* Nb₂MoCo in Fm3̄m: DFT (PBEsol) Debye temperature from elastic constants 403.3 K
* Na₂ScSbS₄ in P2/m: PET-OMat-S+D3(BJ) (machine-learned potential) Debye temperature from elastic constants 393.5 K
* Y3Ga2Sn2 in C2/m: HSE06 hybrid DFT Debye temperature from elastic constants 289.2 K
* Cr₄FeIr₄ in Imm2: MACE-MPA-0 (machine-learned potential) Debye temperature from elastic constants 420.4 K
* Hf₅VAg₄ in Cmmm: MACE-MPA-0 (machine-learned potential) Debye temperature from elastic constants 216.8 K
* TiNb₂Ge₆ in C222: DFT (PBEsol) Debye temperature from elastic constants 502.4 K
* La2Ni3Si2 in C2/m: DFT (PBEsol) Debye temperature from elastic constants 295.5 K
* Pd₃Te₄ in C2/m: DFT (PBEsol) Debye temperature from elastic constants 206.6 K
* CsRb₂LaF₆ in C2/m: DFT (PBEsol) Debye temperature from elastic constants 173.3 K
* Zn₃CuS₄ in P4̄3m: DFT-LDA Debye temperature from elastic constants 304.4 K
* TaMo₂BC in Pmc2₁: PET-MAD-S 1.6 (machine-learned potential) Debye temperature from elastic constants 491.0 K
* CdSnTe2 in P4/mmm: DFT (PBEsol) Debye temperature from elastic constants 192.7 K